The etch step (*Si)2SiF2 + Cl2(g) → (*Si)SiClF2 + *SiCl (Cl2 breaking the Si-Si back bond; once the site has reacted with 1 F2) on F/Si(100)-(2×1) with F-Si-Si-F dimers (1.18 nm² cell) was studied in r²SCAN+rVV10 (remark: its k-points omit Γ, so the gap may be too wide; the molecule's second half may instead land elsewhere or escape), where its calculated thin-slab energy gap with the products still on the surface, taking surface states into account equals 1.60 eV.